Computed values

| Crystal | Symmetry | System | Theory | Remark | Result |
|---|---|---|---|---|---|
| PbSnTe2 | P4/mmm | - | r2SCAN+rVV10 | - | E_form -0.38 eV/atom |
| WMoS4 | Amm2 | - | r2SCAN+rVV10 | - | ionization potential (IP) of the isolated layer 6.07 eV; monolayer electron affinity 4.23 eV; overall nucleus-to-nucleus thickness of the 2D sheet 3.12 Å; center-to-center distance between adjacent layers in the bulk 6.32 Å; shortest distance between atoms in adjacent layers 3.58 Å |
| InNbF6 | Fm-3m | (110) surface, terminated by 2 F over InNbF2, from the bulk band edges | HSE06 | - | conduction band minimum below the vacuum level 3.91 eV |
| chalcopyrite AgGaSe2 | I-42d | neutral Se vacancy, Se-rich | r²SCAN | - | unrelaxed formation energy E_f 3.64 eV; change in total magnetization 0.0 μ_B |
| KCuS | Pnma | Mg on Cu's site | r2SCAN+rVV10 with HSE06 band edges | - | trap level E_t − E_v (+/0) 1.89 eV; trap depth E_c − E_t (+/0) 1.05 eV |
| Ba2MgC6O6N6 | R-3 | N on O's site | r2SCAN with HSE06 band edges | - | number of unpaired electrons in the +2 charge state 1; number of unpaired electrons in the +1 charge state 0.00; number of unpaired electrons in the 0 charge state 1; number of unpaired electrons in the -1 charge state 0.00 |
| Sr2Zn2As3 | C2/m | Te_As, site 4i at 0.35 0 0.71 | r2SCAN with HSE06 band edges | - | trap level E_t − E_v (+/0) 0.64 eV; trap depth E_c − E_t (+/0) 0.01 eV |
| YSc5N6 | C2/m | Y_i | HSE06 | further charges may be stable | trap level E_t − E_v (3+/2+) 0.95 eV; trap depth E_c − E_t (3+/2+) 0.00 eV; trap level E_t − E_v (2+/+) 0.95 eV; trap depth E_c − E_t (2+/+) 0.00 eV; trap level E_t − E_v (+/0) 0.95 eV; trap depth E_c − E_t (+/0) 0.00 eV |
| BiAl2S4 | P4/nnc | (101) surface, terminated by half a layer of S over half a layer of Al, half a layer of S, S, Al, S and Bi, from the bulk band edges | r²SCAN | - | conduction band minimum below the vacuum level 3.89 eV |
| Rb3Ac2BiS6 | C2/m | V_Ac, in the growth that favours it most | r2SCAN+rVV10 with HSE06 band edges | further charges may be stable | formation energy with the Fermi level at midgap 0.90 eV |
| Cs3Al2Sb3 | P2_1/m | V_Al, in the growth that favours it most | r2SCAN+rVV10 with HSE06 band edges | further charges may be stable | E_form at the VBM (q = +1) 0.87 eV; E_form at the VBM (q = 0) 1.68 eV; E_form at the VBM (q = -1) 1.92 eV; E_form at the VBM (q = -3) 4.30 eV |
| MgO | Fm-3m | Al on Mg's site next to B on Mg's site | PBE0 | Al_Mg–B_Mg(-1) has rearranged away from the named sites; Al_Mg–B_Mg can rearrange into a lower defect; some electrons of B_Mg(-2) may be the host's own | binding energy for Al_Mg• + B_Mg′′ ⇌ (Al_Mg–B_Mg)′ (> 0 is attractive) 1.47 eV |
| alpha-quartz SiO2 | P3_221 | Zn_i | r2SCAN with HSE06 band edges | further charges may be stable | zero-phonon line for hole capture in charge state +1 4.55 eV; relaxation energy E_rel (hole capture, initial charge +1) 2.02 eV; luminescence band maximum for radiative capture of a hole by the defect with charge +1 2.53 eV; photoluminescence linewidth at room temperature for recombination of a valence-band hole with the defect in charge state +1 0.90 eV |
| NaSbF6 | Fm-3m | (111) surface, terminated by half a layer of Na over 3 F, from the bulk band edges | HSE06 | - | conduction band minimum below the vacuum level 4.07 eV |
| Cu2CdSn0.25Ge0.75Se4 | I-42m | random alloy | HSE06 | - | theoretical fundamental gap including spin–orbit effects 0.77 eV; theoretical bowing parameter b of the energy gap 0.06 eV |
| CuAl0.375In0.625S2 | I-42d | random alloy | r²SCAN | - | average first-neighbour Al–S interatomic distance 2.28 Å; average first-neighbour In–S interatomic distance 2.48 Å |
| Sr4Se3S | R-3m | Sr_i, in the growth that favours it most | r2SCAN+rVV10 with HSE06 band edges | further charges may be stable | formation energy with the Fermi level at midgap 1.98 eV |
| Pt2S3 | R-3m | (0001) surface, terminated by S over Pt, S and S | r2SCAN+rVV10 | - | E_cleav 26.3 meV/Å²; isotropic surface stress f (tensile positive) 0.7 N/m |
| Sr2P6O17 | P2_1 | F_O, site 2a at 0.23 0.98 0.04 | r2SCAN with HSE06 band edges | - | trap level E_t − E_v (+/−) 4.23 eV; trap depth E_c − E_t (+/−) 3.25 eV |
| Li4UO5 | I4/m | interstitial H | HSE06 | - | trap level E_t − E_v (+/0) 2.50 eV; trap depth E_c − E_t (+/0) 1.53 eV |
| Bi2O2Se | I4/mmm | (101) surface, ending in Bi over O, from the bulk band edges | r²SCAN | - | conduction band minimum below the vacuum level 3.49 eV |
| TiCrC | P-62m | - | r²SCAN | - | net magnetic moment μ 0.43 μB/atom |
| alpha-GeTe | R3m | As_Ge, in the growth that favours it most | r2SCAN+rVV10 with HSE06 band edges | - | formation energy with the Fermi level at midgap 0.60 eV |
| Bi2O2S | I4/mmm | V_O | HSE06 | further charges may be stable; By its imaginary polar vibration the perfect crystal would distort at 0 K, and these numbers are for the undistorted form | trap level E_t − E_v (2+/0) 1.51 eV; trap depth E_c − E_t (2+/0) 0.05 eV |